According to PBEsol, Hf5CN4 (space group R-3m, No. 166) (-1.2% (0001) biaxial strain) has a strain normal to the (0001) plane of 1.007 %.